Relaxed structures from a DFT study of SiH3 adsorbed on Si-terminated NiSi2(111) precovered with 13.0 Ni per nm²

They can include metastable forms and reference structures, such as a clean host or a free molecule. Learned potentials proposed many of the starting structures, and made any amorphous part.

A slab (H3Ni51Si73), relaxed in rev-vdW-DF2 with the first 54 atoms held:
127
Lattice="11.5344 0 0 -5.7672 9.9891 0 0 0 27.5" pbc="T T F"
Si 0 2.22 6
Si 3.845 2.22 6
Si 7.69 2.22 6
Si -1.922 5.55 6
Si 1.922 5.55 6
Si 5.767 5.55 6
Si -3.845 8.879 6
Si 0 8.879 6
Si 3.845 8.879 6
Ni 1.922 1.11 6.785
Ni 5.767 1.11 6.785
Ni 9.612 1.11 6.785
Ni 0 4.44 6.785
Ni 3.845 4.44 6.785
Ni 7.69 4.44 6.785
Ni -1.922 7.769 6.785
Ni 1.922 7.769 6.785
Ni 5.767 7.769 6.785
Si 0 0 7.57
Si 3.845 0 7.57
Si 7.69 0 7.57
Si -1.922 3.33 7.57
Si 1.922 3.33 7.57
Si 5.767 3.33 7.57
Si -3.845 6.659 7.57
Si 0 6.659 7.57
Si 3.845 6.659 7.57
Si 1.922 1.11 9.139
Si 5.767 1.11 9.139
Si 9.612 1.11 9.139
Si 0 4.44 9.139
Si 3.845 4.44 9.139
Si 7.69 4.44 9.139
Si -1.922 7.769 9.139
Si 1.922 7.769 9.139
Si 5.767 7.769 9.139
Ni 0 0 9.924
Ni 3.845 0 9.924
Ni 7.69 0 9.924
Ni -1.922 3.33 9.924
Ni 1.922 3.33 9.924
Ni 5.767 3.33 9.924
Ni -3.845 6.659 9.924
Ni 0 6.659 9.924
Ni 3.845 6.659 9.924
Si 0 2.22 10.709
Si 3.845 2.22 10.709
Si 7.69 2.22 10.709
Si -1.922 5.55 10.709
Si 1.922 5.55 10.709
Si 5.767 5.55 10.709
Si -3.845 8.879 10.709
Si 0 8.879 10.709
Si 3.845 8.879 10.709
Si -1.91 3.323 12.282
Si 1.935 3.322 12.282
Si 5.78 3.317 12.292
Si -3.836 6.657 12.286
Si 0.013 6.655 12.285
Si 3.861 6.656 12.286
Si -5.755 9.979 12.282
Si -1.909 9.98 12.284
Si 1.934 9.98 12.283
Ni 0.012 2.209 13.043
Ni 3.848 2.204 13.043
Ni 7.713 2.206 13.04
Ni -1.914 5.545 13.03
Ni 1.941 5.545 13.03
Ni 5.779 5.544 13.043
Ni -3.832 8.877 13.044
Ni 0.012 8.876 13.041
Ni 3.858 8.875 13.045
Si 5.78 1.109 13.913
Si 0.012 4.445 13.89
Si 3.859 4.424 13.923
Si 7.7 4.426 13.921
Si -1.904 7.765 13.922
Si 1.926 7.765 13.921
Si 5.779 7.767 13.927
Si 1.931 1.098 13.959
Si 9.628 1.097 13.956
Si 0.012 2.242 15.366
Si 3.844 2.194 15.396
Si 7.722 2.203 15.393
Si -1.927 5.542 15.375
Si 1.958 5.544 15.375
Si 5.778 5.532 15.391
Si -3.805 8.854 15.39
Si 0.01 8.907 15.409
Si 3.834 8.851 15.389
Ni 0.019 4.472 16.124
Ni 1.892 1.095 16.231
Ni 5.79 1.132 16.154
Ni 9.673 1.092 16.228
Ni 3.862 4.408 16.167
Ni 7.703 4.417 16.165
Ni -1.875 7.747 16.166
Ni 1.904 7.751 16.166
Ni 5.786 7.76 16.172
Si 0.016 0.103 17.61
Ni 3.965 2.098 17.62
Ni 7.606 2.102 17.617
Ni 0.017 2.455 17.605
Ni -1.805 5.478 17.592
Ni 1.835 5.477 17.593
Ni 5.782 5.656 17.607
Ni -3.912 8.802 17.603
Ni 3.942 8.803 17.602
Ni 0.014 9.059 17.645
Si 2.079 3.278 17.985
Si 9.492 3.281 17.985
Si 5.784 3.38 18.043
Si 0.015 6.767 18
Si -3.756 6.596 18.094
Si 3.788 6.598 18.094
Si -2.015 9.932 18.218
Si 2.043 9.935 18.209
Ni 3.88 4.42 18.68
Ni 7.687 4.418 18.678
Ni -1.903 7.746 18.674
Ni 1.933 7.747 18.674
Ni 1.848 1.122 18.764
Ni 9.717 1.124 18.762
Si 0.015 1.929 19.869
H 1.272 0.965 20.303
H 10.297 0.96 20.301
H 0.014 3.011 20.892

A slab (H3Ni51Si73), relaxed in rev-vdW-DF2 with the first 54 atoms held:
127
Lattice="11.5344 0 0 -5.7672 9.9891 0 0 0 27.5" pbc="T T F"
Si 0 2.22 6
Si 3.845 2.22 6
Si 7.69 2.22 6
Si -1.922 5.55 6
Si 1.922 5.55 6
Si 5.767 5.55 6
Si -3.845 8.879 6
Si 0 8.879 6
Si 3.845 8.879 6
Ni 1.922 1.11 6.785
Ni 5.767 1.11 6.785
Ni 9.612 1.11 6.785
Ni 0 4.44 6.785
Ni 3.845 4.44 6.785
Ni 7.69 4.44 6.785
Ni -1.922 7.769 6.785
Ni 1.922 7.769 6.785
Ni 5.767 7.769 6.785
Si 0 0 7.57
Si 3.845 0 7.57
Si 7.69 0 7.57
Si -1.922 3.33 7.57
Si 1.922 3.33 7.57
Si 5.767 3.33 7.57
Si -3.845 6.659 7.57
Si 0 6.659 7.57
Si 3.845 6.659 7.57
Si 1.922 1.11 9.139
Si 5.767 1.11 9.139
Si 9.612 1.11 9.139
Si 0 4.44 9.139
Si 3.845 4.44 9.139
Si 7.69 4.44 9.139
Si -1.922 7.769 9.139
Si 1.922 7.769 9.139
Si 5.767 7.769 9.139
Ni 0 0 9.924
Ni 3.845 0 9.924
Ni 7.69 0 9.924
Ni -1.922 3.33 9.924
Ni 1.922 3.33 9.924
Ni 5.767 3.33 9.924
Ni -3.845 6.659 9.924
Ni 0 6.659 9.924
Ni 3.845 6.659 9.924
Si 0 2.22 10.709
Si 3.845 2.22 10.709
Si 7.69 2.22 10.709
Si -1.922 5.55 10.709
Si 1.922 5.55 10.709
Si 5.767 5.55 10.709
Si -3.845 8.879 10.709
Si 0 8.879 10.709
Si 3.845 8.879 10.709
Si -1.914 3.321 12.283
Si 1.937 3.321 12.286
Si 5.777 3.32 12.285
Si -3.837 6.655 12.283
Si 0.012 6.657 12.283
Si 3.861 6.653 12.285
Si -5.754 9.978 12.285
Si -1.909 9.985 12.285
Si 1.929 9.985 12.29
Ni 0.006 2.205 13.031
Ni 3.863 2.209 13.049
Ni 7.697 2.22 13.047
Ni -1.915 5.545 13.034
Ni 5.779 5.539 13.039
Ni 1.938 5.551 13.031
Ni -3.83 8.874 13.039
Ni 0.004 8.872 13.047
Ni 3.858 8.872 13.038
Si 1.935 1.113 13.921
Si 5.784 1.1 13.942
Si 9.613 1.104 13.925
Si 0.026 4.425 13.879
Si 3.848 4.427 13.921
Si 1.928 7.771 13.925
Si 5.783 7.76 13.915
Si 7.695 4.434 13.95
Si -1.915 7.767 13.95
Si -1.869 5.518 15.345
Si -0.004 2.194 15.382
Si 3.882 2.198 15.416
Si 7.7 2.224 15.408
Si 5.742 5.523 15.382
Si 1.943 5.565 15.382
Si -3.835 8.914 15.382
Si 0.002 8.868 15.408
Si 3.857 8.872 15.384
Ni 0.063 4.403 16.112
Ni 1.935 1.129 16.166
Ni 5.808 1.086 16.195
Ni 9.611 1.094 16.17
Ni 3.835 4.42 16.166
Ni 7.709 4.46 16.217
Ni -1.931 7.742 16.217
Ni 1.936 7.778 16.17
Ni 5.795 7.753 16.156
Si -3.717 6.585 17.425
Ni -1.723 5.434 17.527
Ni 3.983 2.14 17.645
Ni 7.585 2.208 17.637
Ni -0.008 2.36 17.605
Ni 1.797 5.487 17.605
Ni 5.756 5.67 17.6
Ni -3.954 8.829 17.6
Ni 3.95 8.818 17.598
Ni -0.043 8.976 17.637
Si -0.009 0.102 18.041
Si 3.752 6.616 18.041
Si 1.974 9.959 18.039
Si 2.012 3.278 18.066
Si 9.528 3.281 18.125
Si 0 6.756 18.125
Si 5.785 3.444 18.156
Si -2.012 9.917 18.156
Ni 1.912 1.11 18.672
Ni 9.603 1.101 18.676
Ni 3.839 4.449 18.672
Ni 1.926 7.781 18.676
Ni 7.727 4.558 18.769
Ni -2.006 7.677 18.769
Si -3.632 6.536 19.867
H 8.062 4.964 20.331
H -2.19 7.185 20.331
H 6.882 7.126 20.776
